First-principles data

beta-Ga2O3 (space group C2/m, monoclinic), substitutional Ir on the Ga site (IrGa), charge +1, spin 1/2, on the Ga site with 6 O at a mean 2.00 Å, about Cs symmetry, nucleus: O with 2 Ga at 1.86 to 1.98 Å and 1 Ir at 1.99 Å, 1.99 Å from the atom with the most spin, mean of 2 alike / HSE06 / isotropic ¹⁷O hyperfine coupling a: -5.76 MHz / axial ¹⁷O hyperfine coupling b (A∥ = a + 2b): -7.31 MHz / quadrupole coupling eQVzz/h of ¹⁷O: 6.11 MHz / field-gradient asymmetry η: 0.69 / net spin on the atom (in its Voronoi cell): 0.038 electrons / net s spin on the atom (in its PAW sphere): 0.001 electrons